Simulation summary

crystal	case	functional	remark	result
amorphous oxide with a metal composition of In:Ga:Zn = 2:3:1	O atom (bonded to 1 In and 2 Ga; 3.51 Å from the defect) at an O vacancy (charge 0; the missing O was bonded to 1 In and 2 Ga; nearest metals Ga at 1.7 Å, Ga at 1.8 Å, In at 2.6 Å, In at 3.2 Å and Zn at 3.5 Å)	r²SCAN	not checked against measurements; a learned potential made the glass; with the core hole its sign may differ	O 1s binding energy shift without final-state effects, relative to the O average in the defect-free film -0.55 eV; defect-induced initial-state shift in the O 1s binding energy of the same atom -0.03 eV
zinc-blende Si₀.₅Ge₀.₅	point defect Ir_Si, ordered alloy, total magnetic moment 1 μB for q = 0 and 0 μB for q = -1	r²SCAN	the same atoms are lower as another defect; the spin is unsure; such energies were too low in their lab check	E_abs for electron photoemission to the conduction band from q = -1 (vertical) 0.22 eV; Eem for hole capture at q = -1 (vertical, if radiative) 0.56 eV
hexagonal La₂O₃	V_O–Al_La, charge +2, at a 6-fold site of O, 4-fold site of O and a 4-fold site of O, C1 symmetry, local vibrational mode: the 2nd highest of 4, mainly a stretch of O-Al	PBEsol at r²SCAN's lattice	its lab check passed, but had no case like this	vibrational frequency in the harmonic approximation 623 1/cm
Co-for-Al substitution at the coincidence-site-lattice interface of RuAl(110) with O-terminated α-quartz SiO₂(0001)	Al-site substitutional solute 0.6 Å off the interface plane, 1 solute per 1.26 nm², 10:6 surface-cell ratio, 0° in-plane rotation, SiO₂ under 1.1% and -1% strain	r²SCAN	not checked against measurements; an idealized interface, with no sites tried inside the SiO2; the partner has distorted; the host has moments that may be an artifact; the interface was relaxed in a higher electronic state	impurity segregation energy with respect to a substitutional lattice site in bulk RuAl (negative if bound) -0.03 eV